Mg<sub>7</sub>Rh<sub>3</sub> in C2/m by DFT (r2SCAN) -> electronic density of states at the Fermi level N(E<sub>F</sub>) 0.46 per eV per atom
K<sub>2</sub>Au in I4/mcm by DFT (r2SCAN) -> lightness (L*) 59, redness (a*) 11, colour coordinate b* 19, C* value in CIELAB color space 22
LaPt<sub>3</sub>As in P4/nmm by DFT (r2SCAN) -> density of states at the Fermi level with spin-orbit coupling 0.37 per eV per atom
CeB2C in R-3m by DFT (r2SCAN) (remark: metallic, and in good metals electrons carry most of the heat) -> K/G 1.25, longitudinal wave speed c<sub>L</sub> 7.30 km s⁻¹, speed of sound (transverse waves) 4.54 km s⁻¹, average speed of sound 5.00 km s⁻¹, Debye temperature θ<sub>D</sub> 652 K, glass limit of κ<sub>lat</sub> 1.7 W/(m K)
Sc<sub>2</sub>RhPdGa<sub>4</sub> in Amm2 by DFT (r2SCAN) -> shortest Rh–Ga bond length 2.53 Å, shortest Pd–Ga bond length 2.55 Å, shortest Sc–Rh bond length 2.75 Å, shortest Sc–Pd bond length 2.78 Å
Sc3Ni3Al in Cmcm by DFT (r2SCAN) -> average QTAIM atomic volume of Sc 11.7 Å3, average QTAIM atomic volume of Ni 21.9 Å3, average QTAIM atomic volume of Al 12.5 Å3
ScZr<sub>4</sub>As<sub>5</sub> in Immm by DFT (r2SCAN) -> E<sub>f</sub> -1.34 eV/atom
RbGa3Cl8 in C2/m by r2SCAN + spin-orbit coupling -> spin-splitting energy ΔE (VB) 0.00 meV, valence-band spin-splitting strength α<sub>v</sub> 0.00 eV Å, spin splitting of the conduction band 0.00 meV, conduction band spin splitting parameter α<sub>c</sub> 0.00 eV Å
NbCoB in P-62m by DFT (r2SCAN) -> modulus of elasticity in shear 165 GPa, elastic modulus 410 GPa, Poisson ratio 0.24, density ρ 8.19 g/cc, bulk modulus 264 GPa, Ranganathan–Ostoja-Starzewski anisotropy index 0.27
Sc<sub>6</sub>CoAl<sub>3</sub> in P2<sub>1</sub>/m by DFT (r2SCAN) -> magnetic moment 0.00 μB per atom
Sc<sub>6</sub>Ge<sub>2</sub>Se<sub>3</sub>S in C2/m by DFT (r2SCAN) -> bulk elastic modulus 86 GPa
KSrInBr<sub>6</sub> in P-31c by r2SCAN+rVV10 -> VBM-referenced center of mass of the occupied Br 4p partial DOS -0.99 eV